* gallium arsenide (GaAs), arsenic-site boron, most favourable atomic arrangement for each defect charge: DD-r²SCAN isotropic elastic dipole in charge state -2 with the Fermi level at the VBM (positive for lattice expansion) -8.1 eV
* substitutional Ti at the Co site 4.3 Å below the Co/Si-terminated CoSi(100) surface: RPBE on rescaled rev-vdW-DF2 geometries (remark: the same calculation in rev-vdW-DF2 missed its lab check on pure metals; the clean slab may be magnetic) Ti_Co defect formation energy (μ_Ti from solid Ti, μ_Co from ferromagnetic bulk Co) 1.39 eV
* Nb5Si3B (space group P63/mcm), r2SCAN structure: GGA-PBEsol mean Fermi velocity vF 3.86 ×10⁵ m/s
* the gas-phase dissociative electron attachment e⁻ + Ir(SiH3)(CO)3 → Ir(CO)3⁻ + SiH3: r²SCAN-D4//ωB97X-D3(BJ) (remark: not checked against measurements) thermochemical onset at 0 K 0.23 eV